Calculated properties

- indium(III) phosphide, complex formed by a vacant P site and In-site Si, charge +1, Cs symmetry, local vibrational mode: the 3rd highest of 5, in a phonon gap: r2SCAN mode kinetic energy fraction on the defect Si 0.25, mode KE fraction on one P at 2.29 Å from defect Si (higher of 2 values) 0.16, kinetic energy fraction of the mode localized on the smaller contributor of the 2 P neighbors at 2.29 Å from the defect Si 0.16, largest single-atom fractional contribution to the kinetic energy of the mode among 3 nearby indium atoms 0.07, fraction of the mode's kinetic energy on a nearby In atom (2nd largest contribution among 3 such atoms) 0.05, fraction of the mode's kinetic energy on a nearby In atom (3rd largest contribution among 3 such atoms) 0.05
- monoclinic ZrO2 (P21/c), Si on Zr's site next to Si on Zr's site, charge +1, C1 symmetry, local vibrational mode: the highest of 3, mainly a stretch of O-Si: r2SCAN squared amplitude of the normalised mass-weighted eigenvector on one O atom at a distance of 1.64 Å from the defect Si 0.49, fraction of the mode's kinetic energy on the defect Si atom that is closer to its nearest O 0.33, squared amplitude of the normalised mass-weighted eigenvector on one O atom at a distance of 1.66 Å from the defect Si 0.11
- beta-silicon nitride, complex formed by Si-site Ti and antisite Si on the N sublattice, charge +2, Cs symmetry, local vibrational mode: the 2nd highest of 2, mostly of atoms other than the defect's Si, in a phonon gap: r2SCAN (remark: the ground state's spin is unsure; may lie within the host's longitudinal optical band) squared amplitude of the normalised mass-weighted eigenvector on one N atom at a distance of 1.94 Å from the defect Si 0.62, squared amplitude of the normalised mass-weighted eigenvector on one N atom at a distance of 1.67 Å from the defect Si 0.05
- ordered Hf0.5Zr0.5O2 (Pc, No. 7), complex formed by an O interstitial and an O interstitial, polar orthorhombic phase, Hf and Zr in alternate (001) planes, charge +2, at a 3-fold site of O, C1 symmetry, local vibrational mode: the 2nd highest of 3, mainly a stretch of O-O: r2SCAN (remark: the structure may be metastable in r2SCAN) share of the mode's kinetic energy (on the O with the 2nd shortest nearest-neighbour distance of the defect's 3) 0.50, modal KE fraction (O neighbor, 1.46 Å from defect O) 0.48
- bixbyite In2O3 (Ia-3), C on O's site next to Sn on In's site, charge 0, C1 symmetry, local vibrational mode: the only one: r2SCAN mode kinetic energy fraction on the defect C 0.90, displacement angle θ relative to ⟨110⟩ (defect C) 17 degrees
- 2H-molybdenum disulphide, complex formed by Mo-site Re and S-site C, 2H polytype, at the measured lattice, charge 0, Cs symmetry, local vibrational mode: the 2nd highest of 3: r2SCAN mode kinetic energy fraction on the defect C 0.94, kinetic energy distribution (KED) fraction for one molybdenum atom 2.05 Å from the defect's carbon 0.03, angle of the mode eigenvector to the crystallographic c axis at the defect's carbon atom 82 degrees
- zinc-blende GaAs (F-43m), interstitial N, charge -1, Cs symmetry, local vibrational mode: the 3rd highest of 3, mostly of atoms other than the defect's N: r2SCAN (remark: may lie within the host's longitudinal optical band) kinetic energy distribution (KED) fraction for one gallium atom 1.85 Å from the defect's nitrogen 0.36, kinetic energy distribution (KED) fraction for one gallium atom 1.90 Å from the defect's nitrogen 0.26, squared amplitude of the normalised mass-weighted eigenvector on one As atom at a distance of 1.84 Å from the defect N 0.17
- ferroelectric orthorhombic hafnia, complex formed by an O interstitial and Hf-site Ti, charge +2, at a 3-fold site of O, C1 symmetry, local vibrational mode: the 2nd highest of 2, mainly a stretch of O-O: r2SCAN squared mass-weighted eigenvector weight on the defect's O having the longer O-O nearest-neighbor distance 0.49, modal KE fraction (O neighbor, 1.48 Å from defect O) 0.48
- gallium(III) nitride, complex formed by F at an interstitial site and Ga-site B, charge -1, C3v symmetry, local vibrational mode: the 3rd highest of 7, mostly of atoms other than the defect's F and B, 2-fold degenerate: r2SCAN squared amplitude of the normalised mass-weighted eigenvector on one N atom at a distance of 2.16 Å from the defect F 0.50, largest single-atom fractional contribution to the kinetic energy of the mode among 3 nearby nitrogen atoms 0.15, fraction of the mode's kinetic energy on a nearby N atom (2nd largest contribution among 3 such atoms) 0.12, fraction of the mode's kinetic energy on a nearby N atom (3rd largest contribution among 3 such atoms) 0.10
- 4H-silicon carbide (P63mc, No. 186), complex formed by Si-site Sc and antisite C on the Si sublattice, 4H polytype, charge -1, C1 symmetry, local vibrational mode: the 3rd highest of 5, in a phonon gap: r2SCAN E_kin(atom)/E_kin(mode) for C at 1.71 Å from the defect's C (higher ratio of 2 such atoms) 0.22, fraction of the mode's kinetic energy on a C atom 1.71 Å from the defect C (smaller fraction of 2 such atoms) 0.20, mode kinetic energy fraction on the defect C 0.14, fractional contribution to the mode kinetic energy from one C neighbor 1.60 Å from the defect's C 0.11, fractional contribution to the mode kinetic energy from one C neighbor 1.65 Å from the defect's C 0.03
- gallium antimonide, complex formed by H at an interstitial site and H at an interstitial site, charge 0, C1 but nearly Cs symmetry, local vibrational mode: the 4th highest of 4, mainly a rattling of the whole H2 molecule: r2SCAN proportion of the vibrational mode's kinetic energy carried by the other atom of the defect's H pair 0.50, KE(H)/KE(mode) for one of the defect's two H atoms 0.49, angular deviation from ⟨100⟩ of the motion of the other atom of the defect's hydrogen pair 25 degrees
- magnesia, complex formed by Mg-site B and Mg-site B, charge +2, Ci symmetry, local vibrational mode: the highest of 8, shared by the defect's B and B: r2SCAN KE(B)/KE(mode) for one of the defect's two B atoms 0.42, proportion of the vibrational mode's kinetic energy carried by the other atom of the defect's B pair 0.30, mode kinetic energy fraction on O at 1.38 Å from the defect B atom (higher value of 2 such neighbors) 0.12, kinetic energy distribution (KED) fraction for the more weakly contributing of 2 O atoms located 1.38 Å from the defect B 0.09, squared amplitude of the normalised mass-weighted eigenvector on one O atom at a distance of 1.41 Å from the defect B 0.02, angle between ⟨110⟩ and the displacement of one of the two B atoms in the defect 16 degrees
- romarchite (stannous oxide), complex formed by H at an interstitial site and a vacant Sn site, charge -1, C1 but nearly Cs symmetry, local vibrational mode: the 2nd highest of 3, a bend or wag of H across its bond to O: r2SCAN mode kinetic energy fraction on the defect H 0.90, squared amplitude of the normalised mass-weighted eigenvector on one O atom at a distance of 0.97 Å from the defect H 0.09, angle of the mode eigenvector to the crystallographic c axis at the defect's hydrogen atom 26 degrees
- C (Fd-3m), Ge on C's site next to interstitial C, charge -1, Cs symmetry, local vibrational mode: the 4th highest of 5 found about its light atoms, mostly of atoms other than the defect's C: r2SCAN (remark: the defect has a further local mode, which wasn't calculated) fractional contribution to the mode kinetic energy from one C neighbor 1.32 Å from the defect's C 0.42, largest single-atom fractional contribution to the kinetic energy of the mode among 4 nearby carbon atoms 0.13, fractional contribution to the mode kinetic energy from one C neighbor 1.40 Å from the defect's C 0.10, fraction of the mode's kinetic energy on a nearby C atom (2nd largest contribution among 4 such atoms) 0.07, fraction of the mode's kinetic energy on a nearby C atom (3rd largest contribution among 4 such atoms) 0.06, modal KE fraction (nearby C, 4th highest value of 4) 0.03
- zinc-blende AlAs (F-43m), Be on Al's site next to a vacancy of As, charge 0, C3v symmetry, local vibrational mode: the 2nd highest of 2, in a phonon gap: r2SCAN mode kinetic energy fraction on the defect Be 0.80, displacement angle θ relative to ⟨111⟩ (defect Be) 0 degrees
- zinc blende Si0.5Ge0.5, complex formed by O at an interstitial site and Ge-site P, an ordered alloy, charge -1, C2v symmetry, local vibrational mode: the 3rd highest of 8: r2SCAN mode kinetic energy fraction on the defect P 0.43, mode KE fraction on one Si at 2.28 Å from defect P (higher of 2 values) 0.18, kinetic energy fraction of the mode localized on the smaller contributor of the 2 Si neighbors at 2.28 Å from the defect P 0.18, mode KE fraction on one Si at 1.72 Å from defect O (higher of 2 values) 0.07, kinetic energy fraction of the mode localized on the smaller contributor of the 2 Si neighbors at 1.72 Å from the defect O 0.07, displacement angle θ relative to ⟨110⟩ (defect P) 0 degrees